Calculated properties

crystal & case & method & remark & result \\
\hline
α-AlF$_{3}$(01$\bar{1}$2) (CN = 5 site) & ligand transfer F* + SiCl4 → Cl* + SiFCl3, which hands Cl to a top Al atom (originally bonded to 5 F), cell area 1.92 nm² & HSE06-D3(BJ)//r2SCAN+rVV10 & not checked against measurements; the ligand ends on another atom & overall reaction energy, separated reactants to separated products -0.18 eV; product desorption energy 0.28 eV \\
splitting of chemisorbed SiBrN(CH$_{3}$)$_{2}$ into adsorbed SiN(CH$_{3}$)$_{2}$ and a bromine adatom on Si-terminated C54-type TiSi$_{2}$(111) & - & optB88-vdW//rev-vdW-DF2 & not checked against measurements & surface reaction energy ΔE, each adsorbate in its own cell 0.30 eV \\
H-elimination step cyclo[CH$_{2}$CH$_{2}$CH$_{2}$CH$_{2}$CHCH]* → cyclo[CH$_{2}$CH$_{2}$CH$_{2}$CHCHCH]* + H* on an Ir(211) slab & - & optB88-vdW//rev-vdW-DF2 & not checked against measurements & surface reaction energy ΔE, each adsorbate in its own cell -0.91 eV \\
hydrogenated amorphous carbon (a-C:H) with 36% H (modelled as C96H54) & reaction C=C + HF → C(F)-CH of one molecule with one C=C bond, lowest found in a search over such bonds & r2SCAN on r2SCAN+rVV10 geometries & the same calculation in r2SCAN+rVV10 missed its lab check on reaction energies; the glass is a bond-switching model & energy of reaction from the separated gas molecule and glass, negative when energetically favored -1.18 eV \\
(100)-oriented Si$_{0.5}$Ge$_{0.5}$ with every surface dimer passivated as Si–OH and Ge–H, on alternate sides of the dimer row & etch step (*Ge)(*GeH)(*Si)Si(OH) + HBr(g) → (*Ge)(*GeH)SiBr(OH) + *SiH (HBr breaking the Si-Si back bond), reactant geometry at Si: r(Si–O) = 1.66, r(Si–Si) = 2.36, r(Si–Ge) = 2.40 and 2.47 Å, scissile bond 2.36 Å, A$_{cell}$ = 1.22 nm² & rev-vdW-DF2//r2SCAN+rVV10 & not checked against measurements; one random arrangement of the alloy; other bonds change too & energy change on forming the product from the separated reactants -0.65 eV \\
the reaction Ru(cod)(CO)3* + O* → Ru(CO)3* + cyclo[CH(O)CH2CH2CHCHCH2CH2CH]* on Ru(0001) & cod: 1,5-cyclooctadiene & optB88-vdW//rev-vdW-DF2 & this method puts whole depositions too far uphill; a ligand is bound by another atom than usual & surface reaction energy ΔE, each adsorbate in its own cell 0.85 eV \\
amorphous Al$_{2}$O$_{3}$ with 7.2 OH/nm² & reaction [C4H4N]* + MoO2Cl2 → Cl* + [C4H4N]MoO2Cl at a full inhibitor layer of pyrrole (bound by pyrrole + OH* → C4H4N* + H2O; 2.7 per nm²), less one molecule per cell,, supercell area of 1.11 nm² & optB88-vdW//r2SCAN+rVV10 & not checked against measurements; one patch of a glass that a learned potential made; the slab has a lower form & final-state energy with products adsorbed, relative to reactants at infinite separation -0.02 eV; overall reaction energy, separated reactants to separated products 0.40 eV \\
bare TiN(100) slab & reaction [C4H7O]* + Ru(PhEt)(Et-chd) → [C4H7O]Ru(PhEt)* + Et-chd (Ru(PhEt)(Et-chd) = (1-ethyl-1,4-cyclohexadiene)(ethylbenzene)ruthenium) at a full inhibitor layer of butanal (bound by butanal → C4H7O* + ½ H2; 5.6 per nm²), less one molecule per cell,, supercell area of 1.78 nm² & r2SCAN+rVV10 & not checked against measurements; the separated products may be too high & overall reaction energy, separated reactants to separated products 1.91 eV \\
hydrogenated amorphous silicon carbon nitride (SiCN:H) with 39 at.% H (model composition Si$_{36}$N$_{22}$C$_{28}$H$_{54}$) & reaction Si-N + CH3OH → Si-OCH3 + H-N of one molecule with one Si-N bond, mean value for 3 representative bonds & PBE0-D3(BJ) on r2SCAN+rVV10 geometries & the same calculation in r2SCAN+rVV10 missed its lab check on reaction energies; the glass is a bond-switching model; at some sites the attacked bond doesn't fully break & energy of reaction from the separated gas molecule and glass, negative when energetically favored 0.95 eV \\
the reaction CH3C* → CH3* + C* on Si-terminated tetragonal MoSi2(112) & - & rev-vdW-DF2 & not checked against measurements; the surface itself rearranges & surface reaction energy ΔE, each adsorbate in its own cell 0.51 eV \\
reaction RhO(Cp)* → Rh(Cp)* + O* on Rh(111) & - & rev-vdW-DF2 & this method puts whole depositions too far uphill & surface reaction energy ΔE, each adsorbate in its own cell -0.27 eV \\
the reaction Mo(NH)(PF3)* → Mo(NH)* + PF3* on Mo/N-terminated β-Mo2N(001) & - & RPBE//rev-vdW-DF2 & this method puts whole depositions too far uphill; the program warned about an electronic state & surface reaction energy ΔE, each adsorbate in its own cell 0.26 eV \\